Crystal	System	Method	Remark	Stable charge across the gap of Si [e]
a Si vacancy with added 4 H near the interface of Si2N2O on Si(001)	3.5 Å into the Si from interface 1	HISS	one site in one model; shallow levels aren't counted	0.00
regular Si atom (as a self-trapping site) near the interface of HfO2/SiO2 on Si(001)	defect 2.4 Å deep in amorphous SiO2 from its interface (no. 1) with the top surface of (001)-oriented Si, at a site bound to 4 O	HISS	one site in one model; shallow levels aren't counted	0.00
O vacancy with added 2 F near the interface of SiO2 on Si(001) (model 2)	d_int = 5.2 Å (in a-SiO2, from interface #1)	HISS	one site in one model; shallow levels aren't counted	0.00
(Si2O)≡Si• + H near the interface of Hf0.5Zr0.5O2/SiO2 on Si(001)	at a depth of 0.6 Å in Si, measured from interface 1 between its upper (001) face and SiO2	HSE	one site in one model; shallow levels aren't counted; a lower structure may be missing	0.00
interface between Si4O5N2 and Si(001)	Si dangling bond (backed by three Si, a centre of the Pb family) with As in place of the Si near the interface, distance from interface 1 into the Si: 0.9 Å	r²SCAN	one site in one model; shallow levels aren't counted	0.00